DFT results

Compound & Symmetry & System & Method & DOS within ~0.2 eV of E_F [states/eV per atom] \\
\hline
orthorhombic titanium monosilicide(100) & #65 & 7.2 Å film & PBEsol & 0.692 \\